DFT results

compound & symmetry & method & result \\
\hline
Ni₃In₂Te₂ & R3̄m, #166 & r2SCAN & number of 3d electrons per nickel atom in filled states 8.9; occupied Ni 3d band centre relative to EF -1.82 eV; number of 5s electrons per indium atom in filled states 1.5; occupied In 5s band centre relative to EF -5.32 eV; number of 5p electrons per indium atom in filled states 2.0; number of 5s electrons per tellurium atom in filled states 1.8 \\
TiWC & P2₁/c, #14 & r2SCAN & average partial charge on titanium by Bader partitioning 1.45 e; average partial charge on tungsten by Bader partitioning 0.33 e; average partial charge on carbon by Bader partitioning -1.79 e \\